DFT results

[PBEsol on r2SCAN+rVV10 geometries] Ruddlesden-Popper phase Sr5Ti4O13 with 2 Sn substituted for Ti in a cell of 2 formula units, lowest arrangement found, stress-free, space group Aea2, the ideal Ruddlesden-Popper cell's axes a ≤ b (remark: not checked against measurements; its symmetry isn't settled): average Born effective charge of Sn along the a axis = 4.20 e, average Z*bb(Sn) = 4.20 e, average c-axis Born charge of tin = 5.26 e, average Born effective charge of O along the a axis = -2.90 e, average Z*bb(O) = -2.90 e, average c-axis Born charge of oxygen = -2.78 e